Calculated properties

initially clean m-HfO₂(001) with 5.7 HBr/nm² adsorbed (rearranged structure), 1.05 nm² surface cell
functional: r²SCAN+rVV10
remark: a rebuilt layer, which a real surface needn't reach; from a provisional projection
pre-modification mean ICOHP of the back bonds to Hf that survive, at surface O that becomes bonded to 1 added H: -6.63 eV
post-modification mean ICOHP of surviving back bonds to Hf at surface O bonded to 1 added H: -4.66 eV